Crystal	System	Method	Remark	Result
gaseous IrCl(OH)	name: chloro(hydroxo)iridium	ωB97X-D3(BJ)	-	harmonic frequency 1 of 6 (lowest to highest) 121 1/cm; harmonic frequency 2 of 6 (lowest to highest) 174 1/cm; harmonic frequency 3 of 6 (lowest to highest) 415 1/cm; harmonic frequency 4 of 6 (lowest to highest) 588 1/cm; harmonic frequency 5 of 6 (lowest to highest) 720 1/cm; harmonic frequency 6 of 6 (lowest to highest) 3913 1/cm
substrate-free Hf₀.₅Zr₀.₅O₂ film 6 cation layers thick, cut parallel to the (001) plane of the tetragonal P42/nmc crystal	indices based on a 3.6 × 3.6 × 5.2 Å unit cell, layered Hf/Zr ordering, 2 adsorbed NH₃ per face, 26 Å² surface cell	LDA on r2SCAN+rVV10 geometries	not checked against measurements; it may have no barrier to the lower form; only metastable	specific surface energy (mean of both faces, relative to the crystal and free NH3 at 0 K) 0.20 J/m^2; relative energy ΔE taking the bulk m-phase (P21/c) and isolated NH₃ at 0 K as zero 137.5 meV per cation; E_ads per NH₃ on the clean slab (negative if exothermic) -1.204 eV
bare m-HfO₂(1̄11) surface	Cl atom (bonded to 3 Hf of the surface) of the adsorbed product of the step HfCl3* → HfCl2* + Cl* (earlier: HfCl4 dissociates at its bond to Cl), adsorbed at a surface density of 0.76 × 10¹⁴ per cm²	r2SCAN ΔSCF on r2SCAN+rVV10 geometries	not checked against measurements; the product may have lower forms	Cl 2p3/2 core-level shift with respect to Hf-bound Cl in gaseous HfCl₄ -2.35 eV; Cl 2p3/2 initial-state shift vs. Hf-bound Cl in HfCl₄(g) -0.96 eV; Cl 2p3/2 final-state shift (screening part only) vs. Hf-bonded Cl in HfCl₄(g) -1.39 eV
amorphous ternary oxide containing indium and zinc in a mole ratio of 1 to 3	O atom (neighbours Zn at 2.02 Å (which has 3 O), Zn at 2.10 Å (4 O), Zn at 2.11 Å (5 O), In at 2.17 Å (5 O); 2.53 Å from the defect) at an O vacancy holding two H (charge 0; as two H on metals; the missing O was bonded to 1 In and 3 Zn; nearest metals Zn at 2.1 Å, Zn at 2.1 Å, Zn at 2.3 Å, In at 2.3 Å and Zn at 3.2 Å)	LAK ΔSCF on r2SCAN geometries	not checked against measurements; a learned potential made the glass	O 1s core-level shift (CLS) from the mean O binding energy in the pristine film -0.43 eV
bare Si(100), with buckled dimers (p(2×2))	reaction SiCl4 → SiCl3* + Cl* (dissociative adsorption), 1.18 nm² surface cell	HSE06-D3(BJ)//r2SCAN+rVV10	r2SCAN+rVV10 missed its lab check on barriers	ΔE‡ relative to the adsorbed reactants 0.23 eV; energy of the activated complex with the isolated reactants taken as zero -0.40 eV; reverse activation barrier Ea,r 2.07 eV; effective barrier (largest climb from any state to a later one along the reaction path) 0.23 eV
cleavage of the Si–C bond in SiF₃-CH₃, a molecular model of low-k organosilicate glass, by the HF₂⁻ ion in water	explicit solvation by 2 further H2O, 1 mol dm⁻³ etchant, by an associative mechanism	PBE0-D3(BJ)/SMD//B3LYP-D4	this method missed its lab check	Gibbs free energy of activation ΔG‡ at 25 °C for the greatest climb from the reactants or any previously reached minimum 123.6 kJ mol⁻¹; log10 of the per-bond transition state theory rate in s⁻¹ at 25 °C in 1 M etchant -8.9
amorphous SiO2 with 4.1 OH per nm²	reaction [C2H3O2]* + Ti(NMe2)4 → NMe2* + [C2H3O2]Ti(NMe2)3 (Ti(NMe2)4 = tetrakis(dimethylamido)titanium) at a full inhibitor layer of acetic acid (bound by AcOH + OH* → C2H3O2* + H2O; 3.4 per nm²), 1.45 nm² cell, gas at 10 Pa	transition-state theory on r2SCAN+rVV10	not checked against measurements; from a constrained structure, not a true saddle; one patch of a glass that a learned potential made; the separated products may be too high; the slab has a lower form; with estimated vibrations	common logarithm of the net per-site reaction rate in s⁻¹ at 150 °C, competition from other reactions ignored -7.0; common logarithm of the net per-site reaction rate in s⁻¹ at 250 °C, competition from other reactions ignored -6.9; common logarithm of the net per-site reaction rate in s⁻¹ at 350 °C, competition from other reactions ignored -6.8
amorphous InGaZnO4 of low density (5.53 g/cm³)	O atom (bonded to 2 In, 1 Ga and 1 Zn; 3.20 Å from the defect) at an O vacancy (charge 0; the missing O was bonded to 1 In, 2 Ga and 1 Zn; nearest metals Zn at 1.5 Å, Ga at 1.7 Å, Ga at 2.3 Å, In at 2.4 Å and Ga at 3.7 Å)	DFT (r2SCAN)	such values missed their lab check; a learned potential made the glass	¹⁷O C_Q 4.08 MHz; ηQ 0.79
gas-phase ion-pair formation e⁻ + AlH(NHMe) → AlH⁻ + NHMe⁺ (rearranged) + e⁻	-	PBE0-D3(BJ)//ωB97X-D3(BJ)	not checked against measurements	thermochemical threshold Eth(0 K) 8.56 eV
amorphous ternary oxide containing gallium and zinc in a mole ratio of 1 to 1	Zn atom (with a share of the trapped electrons; neighbours O at 1.99, 2.00 and 2.06 Å; nearest metal Ga at 2.43 Å; 1.84 Å from the defect) at an O vacancy (charge 0; the missing O was bonded to 2 Ga and 1 Zn; nearest metals Ga at 1.4 Å, Zn at 1.8 Å, Ga at 2.1 Å, Ga at 3.3 Å and Zn at 3.3 Å)	DFT (r2SCAN)	such values missed their lab check; a learned potential made the glass	QCC C_Q for Zn-67 -18.8 MHz; ηQ 0.61
extra O atom at an interstitial site near the SiO₂/Si₃N₄ interface	3.2 Å into the amorphous Si3N4 from interface 1, bonded to 2 Si at charge 0, bonded to 2 Si at charge -2, Fermi level at the VBM of amorphous Si3N4, against O2 molecules	HISS	one site in one model; probably a metastable form; not converged with the cell's size; not checked against measurements	E_f (q = -2) 2.15 eV
gas-phase fragmentation [PtBr₂(CO)₂]⁺ → [PtBr₂(CO)]⁺ + CO	-	ωB97M-V//ωB97X-D3(BJ)	not checked against measurements	dissociation energy at 0 K 2.01 eV
CH₂CCH₂ on Al-terminated θ-CuAl₂(001)	-	r2SCAN+rVV10//rev-vdW-DF2	the same calculation in rev-vdW-DF2 missed its lab check on binding energies	G_ads (harmonic), 10 Pa, 200 °C -1.09 eV; G_ads (harmonic), 10 Pa, 300 °C -0.81 eV; G_ads (harmonic), 10 Pa, 400 °C -0.54 eV
gas-phase dissociation MoCpF2 → MoCpF + F	-	B2GP-PLYP-D3(BJ)//ωB97X-D3(BJ)	not checked against measurements; a ground state's spin is unsure	bond dissociation energy at 0 K 4.69 eV
S substituting for Ru at the Σ3 (112)[1-10] symmetric tilt grain boundary in CsCl-type RuAl	substituting on the most open Ru site, one solute atom per 0.87 nm²	DFT (r2SCAN)	not checked against measurements; the host has moments that may be an artifact	segregation energy relative to a substitutional site in bulk RuAl (negative = favorable segregation) -0.57 eV
Ir_6/ML-WS₂ (ML = monolayer)	unreacted with the surface	rev-vdW-DF2	the same calculation in r2SCAN+rVV10 missed its lab check	energy of the heaped or upright form less the flat-lying form -1.01 eV
second intermediate in the aqueous cleavage of the Si-Ge bond of SiH2(GeH3)-GeH3 (a cluster model of SiGe) by HF2⁻ with NH4⁺	3 further explicit waters, etchant at 1 mol/L, its parts already together, associative path; at this point: with the bond broken and a new group on the center	B3LYP-D4/C-PCM	-	internuclear distance of the scissile Si–Ge bond to the leaving group 3.498 Å; internuclear separation R(Si–F) of the new bond 1.684 Å; angle between the newly formed bond and the leaving-group bond 160 degrees
zinc blende AlN with Zn on 16.7% of the cation sites and Hf on 16.7% of the cation sites	stress-free, one quasi-random Al32Zn8Hf8N48 cell	r2SCAN+rVV10	-	effective coordination number of N 3.9; mean interatomic distance from N to its bonded neighbors 1.936 Å
the reaction RuH(PF2)(PF3)2* → Ru(PF2)(PF3)2* + H* on Ru(0001)	-	r2SCAN+rVV10//rev-vdW-DF2	this method puts whole depositions too far uphill	energy change of the surface reaction, each species adsorbed on its own 0.05 eV
Σ33 (441)[1-10] symmetric tilt grain boundary in fcc Cu	-	LAK + Landauer transport	the same calculation in r2SCAN missed its lab check; a lower structure may exist; may depend on the cell's size	ASR (area-specific resistance) 0.224 fΩ m²; mean reflection coefficient for electrons 20.6 %; area-normalized Landauer conductance 0.9217 ×10¹⁵ S/m²
clean (100)-oriented TiN surface	MoOCl4 adsorbed on a full inhibitor layer of bis(dimethylamino)dimethylsilane (bound by SiMe2(NMe2)2 → SiC4H12N* + C2H6N*; 1.1 per nm²), 1.78 nm² surface unit cell	transition-state theory on r2SCAN+rVV10	not checked against measurements; with estimated vibrations	activation energy of non-dissociative desorption at 400 °C (Arrhenius) 5.75 eV; log10 of the pre-exponential for desorption of the adsorbed molecule without reaction, in s⁻¹, at 400 °C 18.9; 250 °C rate constant for desorption as the intact molecule, as log10(k/s⁻¹) -36.5; 400 °C rate constant for desorption as the intact molecule, as log10(k/s⁻¹) -24.1; 550 °C rate constant for desorption as the intact molecule, as log10(k/s⁻¹) -16.3
C adsorbed on free-standing monolayer 1T-SnS₂	-	rev-vdW-DF2	the same atoms are lower as another defect; such values missed their lab check	(0/-1) defect level above the top of the valence band 1.85 eV; (0/-1) defect level below the bottom of the conduction band -0.37 eV; (0/-1) charge transition level relative to the vacuum level -5.09 eV
rock-salt MgO	substitutional chlorine impurity at the oxygen site, BTE-RTA, T = 300 K, q = +1, n_def = 1e20 cm⁻³, carrier-phonon scattering not included	r2SCAN + T-matrix and Boltzmann transport	this method missed its lab check on dopants that give free carriers; the defect's scattering is probably a little low	phonon frequency at 50% cumulative lattice thermal conductivity 5.6 THz; phonon mean free path at 50% cumulative thermal conductivity 39 nm
bare Mo(110)	inhibitor layer of butanethiol (bound by BuSH → C4H9S* + ½ H2), 1.54 nm² cell	RPBE//r2SCAN+rVV10	r2SCAN+rVV10 missed its lab check on layers' densities and losses	reaction energy per newly adsorbed molecule as the surface density rises from 0 to 0.7 molecules/nm² -1.73 eV; reaction energy per newly adsorbed molecule as the surface density rises from 0.7 to 1.3 molecules/nm² -1.64 eV; reaction energy per newly adsorbed molecule as the surface density rises from 1.3 to 2 molecules/nm² -1.62 eV; reaction energy per newly adsorbed molecule as the surface density rises from 2 to 2.6 molecules/nm² -1.38 eV; reaction energy per newly adsorbed molecule as the surface density rises from 2.6 to 3.3 molecules/nm² -1.33 eV; reaction energy per newly adsorbed molecule as the surface density rises from 3.3 to 3.9 molecules/nm² -1.40 eV